Calculated properties

DFT (PBEsol) run on Sr₂CuO₃ (distrontium cuprate) (Immm), P_Cu center, 1 in 5 finished: energy of substitution = -1.55 eV
HSE06 hybrid DFT run on CrPt3 (I4/mmm), neutral Pt-on-Cr antisite, 32-atom cell, Cr-rich (remark: doubtful: it includes the strain energy of another functional's geometry) finished: E_form = 1.56 eV
HSE06 hybrid DFT run on C₂Ge₂Si₃Sn(110) surface (Fmm2), 12.3 Å film finished: ionization energy = 4.98 eV
GAM run on Na5BrI4 (I4/mmm), S substituting for I (site 2 of 2), 1 in 12 (remark: doubtful: it includes the strain energy of another functional's geometry) finished: energy of substitution = 2.41 eV
optB86b-vdW run on B₂F₂O₃Sn (P31m), ultrathin sheet, 5 layers (remark: doubtful) finished: vacuum work function = 10.18 eV
DFT (PBEsol) run on Al₃V₂(001) surface (P4₁32), 6.6 Å film finished: electronic density of states near the Fermi level (within about 0.2 eV) = 0.928 states/eV per atom
DFT (PBEsol) run on Ag₂Al₈Cu₃ (Cmmm), V_Al[0] center (10-fold site), 26-atom cell, from the pure elements finished: E_form = 1.31 eV
r2SCAN meta-GGA run on Ga₆PSb₅ (P3m1), V_Ga[0] center (site 6 of 6), 36-atom cell finished: mean radial shift ⟨Δr⟩ of the defect's first neighbours (negative if inward) = -0.333 angstrom, maximum host-atom displacement Δr_max = 0.346 angstrom
HISS run on Cu₃Ga₂Pd₄ (P3̄m1) finished: calculated band-gap energy = 0.00 eV
DFT-LDA run on delta-Sb₂Te, P_Te center (6-fold site), 1 in 12 finished: electronic density of states near the Fermi level (within about 0.4 eV) = 0.196 states/eV per atom
HSEsol run on VIr2Zn (P4/mmm), (110) surface, 5.9 Å film finished: calculated band-gap energy = 0.00 eV
r2SCAN meta-GGA run on CrH₆Rb₃(110) surface (Fm3̄m), 12.3 Å film finished: magnetic moment = 0.30 μB per atom
v2-sregTM run on ZrGaSe (P4/nmm), (100) surface, 7.3 Å film (remark: doubtful) finished: electronic density of states near the Fermi level (within about 0.2 eV) = 0.490 states/eV per atom
HSE06 hybrid DFT run on Cs2PdBi2 (C2/c), Rb substituting for Cs (18-fold site), 1 in 12 finished: energy of substitution = 0.16 eV
SevenNet-0 (machine-learned potential) run on La₂Si₂O₇ (lanthanum disilicate) (P1), Cl_O center (site 11 of 14), 1 in 28 finished: energy of substitution = 3.48 eV
r2SCAN meta-GGA run on CaCo2BP (I4mm), (100) surface, 5.4 Å film (remark: doubtful: it includes the strain energy of another functional's geometry) finished: specific surface energy = 1.98 J/m²